PBEsol on HSE06 geometries gives a substitutional rhodium impurity at the tin site (Rh$_{\mathrm{Sn}}$) in rutile tin dioxide [P4$_{2}$/mnm, tetragonal] (charge 0, spin 1/2, about D2h symmetry, nucleus: Sn with 6 O at 2.06 to 2.07 Å, 4.76 Å from the atom with the most spin, mean of 4 alike) (remark: the isotropic part lacks core polarization) an isotropic ¹¹⁹Sn hyperfine coupling constant A$_{iso}$ of 2.46 MHz and an axial component b of the tin-119 hyperfine tensor (A∥ = A$_{iso}$ + 2b) of -0.30 MHz.